H2HgSiO4 (space group Pm) by MACE-MPA-0 (machine-learned potential) → lowest q = 0 optical phonon frequency ν_opt (minus sign if imaginary) 76.27 cm^-1
CoFe (space group P-6m2, no. 187), [0001] axis strained uniaxially by +2% by PET-OMAD-S (machine-learned potential) → strain energy per atom 5.858 meV/atom, axial stress under uniaxial loading (tensile positive) 9.415 GPa
Mn2PdZn (space group P4/mmm, no. 123), biaxially strained by +1% in the (001) plane by DFT (PBE) → cell volume per atom 14.6 Å^3/atom
InAlNSb (space group R3m, no. 160), biaxially strained by -2% in the (0001) plane by DFT-LDA → strain perpendicular to the (0001) plane 1.694 %